formula	space group	case	theory	ratio of κL in the most conductive direction to that in the least conductive at 300 K (Boltzmann transport, r²SCAN)	r2SCAN BTE coherent share of κ_lat at 300 K [%]	proportion of heat-carrying phonon scattering due to four-phonon interactions in an r2SCAN BTE calculation at 300 K [%]
CaAl2ThO6	Pmn2_1	temperature: 300	r2SCAN meta-GGA	1.14	12	5